Simulation summary

According to transition-state theory on rev-vdW-DF2//r2SCAN+rVV10, HfCl4 adsorbed on a full inhibitor layer of aniline (bound by aniline → C6H6N* + H*; 1.7 per nm²), less one molecule per cell, on bare a-HfO₂ (10 Pa gas pressure, 1.19 nm² cell) (remark: not checked against measurements; one patch of a glass that a learned potential made; the reference layer relaxed to a lower form; with estimated vibrations) has a log10 of the equilibrium fractional coverage by the intact molecule, ignoring reactions (250 °C) of 0.0.